First-principles data

La3Sb2S (P-3m1), neutral Sb interstitial, 24-atom cell / r2SCAN / displacement d_max of the most displaced host atom: 2.511 Å
Hf3Sn2Se5Te5 (P1), neutral Te interstitial, 30-atom cell / r2SCAN+D3(BJ) / displacement d_max of the most displaced host atom: 0.358 Å
NiCu6Zn (P4/mmm), neutral C interstitial, 32-atom cell / r2SCAN / displacement d_max of the most displaced host atom: 0.155 Å
Hf2ZrS3Se3 (P31m), neutral Cu interstitial, 27-atom cell / r2SCAN+D3(BJ) / displacement d_max of the most displaced host atom: 0.076 Å
Zr2Sn3S3Se7 (Cm), neutral F interstitial, 30-atom cell / r2SCAN+D3(BJ) / displacement d_max of the most displaced host atom: 2.119 Å
rocksalt tin monoarsenide, neutral H interstitial, 32-atom cell / r2SCAN / displacement d_max of the most displaced host atom: 0.318 Å
TaCrAlC (P-6m2), neutral Al interstitial, 32-atom cell / PBEsol / displacement d_max of the most displaced host atom: 0.852 Å
sodium manganese orthosilicate (Pc), neutral O monovacancy (site 2 of 4), 32-atom cell / r2SCAN / displacement d_max of the most displaced host atom: 0.325 Å